Simulation summary

Rh2CuSb [No. 225] by r²SCAN → plasma frequency ωp 5.11 eV, root-mean-square Fermi velocity 4.77 ×10⁵ m/s, resistivity–mean free path product (ρλ) 11.3 ×10⁻¹⁶ Ω m², transport spin polarisation 12 %